First-principles data

compound & case & functional & remark & result \\
\hline
O vacancy with added H near the amorphous HfO2/amorphous SiO2 interface & d_int = 2.7 Å (in a-HfO2, from interface #1) & HSE & one site in one model; the passivant doesn't stay bonded at the defect; this method missed its lab check & isotropic 177Hf hyperfine splitting constant of the atom bearing the most spin density, in the +2 charge state 160.9 MHz \\
O vacancy with added H near the amorphous HfO2/amorphous Al2O3 interface & d_int = 1.9 Å (in a-HfO2, from interface #1) & HSE & one site in one model; the passivant doesn't stay bonded at the defect; its depth differs with its charge; this method missed its lab check & isotropic 177Hf hyperfine splitting constant of the atom bearing the most spin density, in the +2 charge state 172.2 MHz \\
O vacancy near an interface of the Hf0.5Zr0.5O2/SiO2/Si(001) stack & within the amorphous Hf0.5Zr0.5O2 layer, at a distance of 1.7 Å from its first boundary with SiO2 (interface 2), site with 3 nearest-neighbor Hf & HSE & one site in one model; this method missed its lab check & isotropic 177Hf hyperfine splitting constant of the atom bearing the most spin density, in the +1 charge state 163.0 MHz \\